DFT results

Q: What does r²SCAN give for hexagonal P3 S1 V4 in P6_3/mmc?
A: The E_f is -1.0 eV atom⁻¹.